Computed values

ZnAu2Al (P4/mmm) was studied in PBEsol, where its density of states within about 0.2 eV of the Fermi level equals 0.239 states/eV per atom, its mean Fermi velocity equals 11.74 10⁵ m/s, its Drude plasma energy (mean over directions) equals 8.079 eV, its Drude plasma energy (in the basal plane) equals 8.250 eV, its Drude plasma energy (along c) equals 7.726 eV and its resistivity times mean free path, ρλ (mean over directions) equals 10.02 10⁻¹⁶ Ω m².
Pd2B (C2/m) was studied in WC, where its density of states within about 0.2 eV of the Fermi level equals 0.358 states/eV per atom.
Within r2SCAN, InGa2Si (Pmmm) (at the lattice parameters of InGa2Al) (remark: doubtful: the k-mesh, or the interpolation on it, may be too coarse) is found to have a density of states within about 0.2 eV of the Fermi level of 0.415 states/eV per atom and a mean Fermi velocity of 10.21 10⁵ m/s.
Within r2SCAN, BaCdSn (P63/mmc) is found to have a density of states within about 0.2 eV of the Fermi level of 0.158 states/eV per atom.
Within PBEsol, W2Ni (I4/mcm) is found to have a density of states within about 0.2 eV of the Fermi level of 1.006 states/eV per atom, a shear modulus (Hill average) of 138.7 GPa, a Young's modulus (Hill average) of 362.4 GPa, an elastic constant C11 of 471.3 GPa, an elastic constant C12 of 253.0 GPa and an elastic constant C13 of 219.2 GPa.
Within PBEsol, SrLa2Cu (P4mm) is found to have a density of states within about 0.2 eV of the Fermi level of 1.128 states/eV per atom, a mean Fermi velocity of 2.693 10⁵ m/s, a shear modulus (Hill average) of 17.37 GPa, a Young's modulus (Hill average) of 43.14 GPa, an elastic constant C11 of 60.78 GPa and an elastic constant C12 of 10.79 GPa.
Pt5Ag3 (Cmmm) was studied in AM05, where its density of states within about 0.2 eV of the Fermi level equals 0.872 states/eV per atom.
Within r2SCAN, TaCoRh (C2/m) (-1.5% (001) biaxial strain) is found to have a density of states within about 0.2 eV of the Fermi level of 0.684 states/eV per atom, an energy relative to the unstrained cell of 8.964 meV/atom and a mean in-plane stress, positive in tension of -7.154 GPa.